1. a-SiO2 with a surface OH coverage of 4.1 per nm², HfCl4 adsorbed on a full inhibitor layer of butanoic acid (bound by nPrCOOH + OH* → C4H7O2* + H2O; 3.4 per nm²), less one molecule per cell,, 1.45 nm² cell, gas at 10 Pa: transition-state theory on optB88-vdW//r2SCAN+rVV10 (remark: not checked against measurements; one patch of a glass that a learned potential made; the slab has a lower form; with estimated vibrations) log10 of the fractional coverage of physisorbed or chemisorbed intact molecules in equilibrium with the gas at 250 °C, not counting reactions 0.0
2. bare W(110), tricarbonyl(trimethylenemethane)ruthenium adsorbed on a full inhibitor layer of pyridine (bound by pyridine → C5H4N* + ½ H2; 4.7 per nm²), 1.48 nm² cell, gas at 10 Pa: transition-state theory on rev-vdW-DF2//r2SCAN+rVV10 (remark: not checked against measurements; with estimated vibrations) log10 of the fractional coverage of physisorbed or chemisorbed intact molecules in equilibrium with the gas at 250 °C, not counting reactions -10.6
3. amorphous Si3N4, surface groups: 4.3 NH2/nm² + 4.3 NH/nm², MoO2Cl2 adsorbed on a full inhibitor layer of CF3C2H4SH (bound by CF3C2H4SH + NH2* → C3H4SF3* + NH3; 3.4 per nm²), 1.16 nm² cell, gas at 10 Pa: transition-state theory on rev-vdW-DF2//r2SCAN+rVV10 (remark: not checked against measurements; one patch of a glass that a learned potential made; the slab has a lower form; with estimated vibrations) log10 of the fractional coverage of physisorbed or chemisorbed intact molecules in equilibrium with the gas at 400 °C, not counting reactions -10.3
4. bare Cu(111) surface, tetrakis(dimethylamido)hafnium adsorbed on a full inhibitor layer of iodoethane (bound by EtI → C2H5* + I*; 2.7 per nm²), less one molecule per cell,, 1.48 nm² cell, gas at 10 Pa: transition-state theory on optB88-vdW//r2SCAN+rVV10 (remark: not checked against measurements; with estimated vibrations) log10 of the fractional coverage of physisorbed or chemisorbed intact molecules in equilibrium with the gas at 250 °C, not counting reactions -4.4
5. monoclinic ZrO2(-111), hydroxylated (4.5 bridging OH per nm²), tetrakis(dimethylamido)zirconium adsorbed, 1.33 nm² cell, gas at 10 Pa: transition-state theory on ωB97M-V//r2SCAN+rVV10 (remark: not checked against measurements; includes a rearrangement of the surface) log10 of the fractional coverage of physisorbed or chemisorbed intact molecules in equilibrium with the gas at 250 °C, not counting reactions 0.0
6. a-HfO2 with a surface OH coverage of 6.7 per nm², (tert-butyl)phosphine adsorbed, 1.19 nm² cell, gas at 10 Pa: transition-state theory on rev-vdW-DF2//r2SCAN+rVV10 (remark: not checked against measurements; one patch of a glass that a learned potential made) log10 of the fractional coverage of physisorbed or chemisorbed intact molecules in equilibrium with the gas at 250 °C, not counting reactions -5.3
7. amorphous TiO2 with 4.1 OH per nm², HfCl4 adsorbed on a full inhibitor layer of butanethiol (bound by BuSH + OH* → C4H9S* + H2O; 2.7 per nm²), less one molecule per cell,, 1.46 nm² cell, gas at 10 Pa: transition-state theory on r2SCAN+rVV10 (remark: not checked against measurements; one patch of a glass that a learned potential made; with estimated vibrations) log10 of the fractional coverage of physisorbed or chemisorbed intact molecules in equilibrium with the gas at 250 °C, not counting reactions 0.0
8. bare Ru(0001), HfCl4 adsorbed on a full inhibitor layer of methanesulfonic acid (bound by MeSO3H → CH3SO3* + ½ H2; 5.7 per nm²), 1.57 nm² cell, gas at 10 Pa: transition-state theory on r2SCAN+rVV10 (remark: not checked against measurements; with estimated vibrations) log10 of the fractional coverage of physisorbed or chemisorbed intact molecules in equilibrium with the gas at 250 °C, not counting reactions 0.0
9. bare TiN(100) slab, HfCl4 adsorbed on a full inhibitor layer of acetylacetone (enol) (bound by Hacac → C5H7O2* + ½ H2; 3.4 per nm²), less one molecule per cell,, 1.78 nm² cell, gas at 10 Pa: transition-state theory on rev-vdW-DF2//r2SCAN+rVV10 (remark: not checked against measurements; it binds more strongly between the inhibitors; with estimated vibrations) log10 of the fractional coverage of physisorbed or chemisorbed intact molecules in equilibrium with the gas at 250 °C, not counting reactions -10.4
10. amorphous Al2O3 with 7.2 F per nm², MoOCl4 adsorbed, 1.11 nm² cell, gas at 10 Pa: transition-state theory on optB88-vdW//r2SCAN+rVV10 (remark: not checked against measurements; includes a rearrangement of the surface; one patch of a glass that a learned potential made; the slab has a lower form) log10 of the fractional coverage of physisorbed or chemisorbed intact molecules in equilibrium with the gas at 250 °C, not counting reactions -1.8
11. (110) face of silicon in which every outermost atom carries one hydrogen atom, PH3 adsorbed, 1.25 nm² cell, gas at 10 Pa: transition-state theory on HSE06-D3(BJ)//r2SCAN+rVV10 (remark: not checked against measurements) log10 of the fractional coverage of physisorbed or chemisorbed intact molecules in equilibrium with the gas at 250 °C, not counting reactions -7.9
12. bare Mo(110) surface, Mo(CO)6 adsorbed on a full inhibitor layer of trimethylamine (bound by NMe3 → C3H8N* + ½ H2; 3.3 per nm²), less one molecule per cell,, 1.54 nm² cell, gas at 10 Pa: transition-state theory on rev-vdW-DF2//r2SCAN+rVV10 (remark: not checked against measurements; with estimated vibrations) log10 of the fractional coverage of physisorbed or chemisorbed intact molecules in equilibrium with the gas at 250 °C, not counting reactions -10.1
13. Cu2O(100) with a bridging OH density of 5.6 nm⁻², as a model of the native oxide on Cu, tetrakis(dimethylamido)hafnium adsorbed on a full inhibitor layer of butylphosphonic acid (bound by BuPO3H2 + OH* → PC4H10O3* + H2O; 5.6 per nm²), 1.43 nm² cell, gas at 10 Pa: transition-state theory on r2SCAN+rVV10 (remark: not checked against measurements; with estimated vibrations) log10 of the fractional coverage of physisorbed or chemisorbed intact molecules in equilibrium with the gas at 250 °C, not counting reactions -10.7
14. bare Pt(111) surface, tricarbonyl(2,3-dimethylbutadiene)ruthenium adsorbed, 1.07 nm² cell, gas at 10 Pa: transition-state theory on rev-vdW-DF2//r2SCAN+rVV10 (remark: this method missed its lab check on desorption; its electronic state is in doubt; the adsorbed molecule has a nearly broken bond) log10 of the fractional coverage of physisorbed or chemisorbed intact molecules in equilibrium with the gas at 250 °C, not counting reactions 0.0
15. a-InGaZnO4 with a surface OH coverage of 6.9 per nm², tricarbonyl(trimethylenemethane)ruthenium adsorbed on a full inhibitor layer of butanethiol (bound by BuSH + OH* → C4H9S* + H2O; 5.2 per nm²), 1.16 nm² cell, gas at 10 Pa: transition-state theory on rev-vdW-DF2//r2SCAN+rVV10 (remark: not checked against measurements; one patch of a glass that a learned potential made; the slab has a lower form; with estimated vibrations) log10 of the fractional coverage of physisorbed or chemisorbed intact molecules in equilibrium with the gas at 250 °C, not counting reactions -9.9
16. amorphous Ta2O5 with 4.7 OH per nm², acetylacetone (enol) adsorbed, 1.27 nm² cell, gas at 10 Pa: transition-state theory on r2SCAN+rVV10 (remark: not checked against measurements; one patch of a glass that a learned potential made; the slab has a lower form) log10 of the fractional coverage of physisorbed or chemisorbed intact molecules in equilibrium with the gas at 250 °C, not counting reactions -2.5